Computed values

compound  space group  system  method  result
triclinic ordered In0.5Ga1.5Se3  No. 1  gap: HSE06, wavelength: 1550, thickness: 500  r²SCAN with independent particles and HSE06's gap, where absorption reaches 1 per μm  threshold energy hν for an absorption coefficient of 1 per micron 2.07 eV
NaFe2As2  I4/mmm  -  DFT (r2SCAN)  ρ_calc 4.85 g/cm³; signed distance to the hull of all other phases (positive above) -11 meV per atom; atomization energy per atom 3.53 eV/atom; density of states at the Fermi level 0.15 per eV per atom
tetragonal CaPb4Sn2Sr  No. 123  -  DFT (r2SCAN)  net magnetization 0.0 μB per atom
GaGeTe  R-3m  -  r²SCAN with spin-orbit coupling  signed inversion gap at the r2SCAN level (positive if normal, negative if inverted) 0.48 eV